Simulation summary

Calculations on the reaction GaCH3(g) + H* → GaH(CH3)* (insertion in a surface bond) at a surface Ge atom next to Ge on H/Si(001)-(2×1) surface (periodic cell with a 2.36 nm² cross section) with transition-state theory on rev-vdW-DF2//r²SCAN+rVV10 (remark: not checked against measurements) yield a log10 k for the surface reaction of the adsorbed reactant (k in s⁻¹, 800 °C) of 9.2 and a log10 k for the surface reaction of the adsorbed reactant (k in s⁻¹, 1000 °C) of 9.6. With ωB97M-V/SMD//B3LYP-D4 with 12 explicit outer waters plus a DLPNO-CCSD(T) correction found without them, we obtain for the aqueous equilibrium [Ir(H2O)6]³⁺ + C3H2O4²⁻ ⇌ [Ir(C3H2O4)(H2O)4]⁺ + 2 H2O (ligand, in any protonation state: malonate) (remark: the same calculation in ωB97M-V/SMD missed its lab check; the method's mean absolute error on like measurements is 2.3 log units) a common logarithm of the equilibrium binding constant at 25 °C of 17.5. With r²SCAN+rVV10, we obtain for the reaction Si-OH + H2S → Si-SH + H2O of one molecule with one Si-OH bond in non-crystalline SiO$_{2}$ with 1 mol of OH per 6 mol of Si (simulation cell Si$_{36}$O$_{75}$H$_{6}$) (at one 1.62 Å bond picked as typical, with the attacked Si bonded to 4 O, and the leaving O to 1 H and 1 Si at an angle of 114° to the bond, with the molecule beside it, before it reacts) (remark: the glass is a bond-switching model) a distance between the attacked Si and the leaving O of 1.63 Å, a distance between the attacked Si and the S of the molecule of 4.01 Å, an interatomic distance between the reacting molecule's S and the migrating H of 1.34 Å and a distance between the leaving O and the transferred H of 3.85 Å. Calculations on La on Hf's site next to Y on Hf's site in monoclinic HfO2 [P21/c] (charge -1, spin 1/2, about C1 symmetry, nucleus: O with 1 Hf at 2.06 Å, 1 O at 2.13 Å, 1 Y at 2.17 Å and 1 La at 2.30 Å, with the most spin) with HSE06 (remark: this charge is never the stable one) yield a PAW-sphere p spin population of the atom of 0.473 electrons.